intermetallic Ti3Ni4 (R-3), La_Ti center, 1 in 12; DFT-PBEsol; substitution energy 1.29 eV
Hf2Nb2WC5 (R3m), O substituting for C (next to 3 Hf and 3 W), 1 in 20; DFT-r2SCAN; substitution energy -3.07 eV
Zn4HgSSe4 (R3m), P_Se center (site 1 of 4), 1 in 12; DFT-r2SCAN; substitution energy 1.89 eV
intermetallic Sr2PdSn3 (Fmmm), Pt_Pd center, 1 in 4; DFT-HSE06; substitution energy -0.10 eV
niobium platinum silicide (NbPtSi) (Pnma), Ir_Pt center, 1 in 8; DFT-r2SCAN; substitution energy -0.21 eV
intermetallic AuAl (I4/mcm), Ni_Al center, 1 in 16; DFT-HSE06; substitution energy 1.62 eV
ScAg2GaS4 (I-4), Zn substituting for Ga, 1 in 5; DFT (LDA) (remark: doubtful: it includes the strain energy of another functional's geometry); substitution energy 1.13 eV
titanium palladium indium antimonide (Ti2Pd2InSb) (Fdd2), Sn_In center, 1 in 4; DFT-r2SCAN; substitution energy -0.06 eV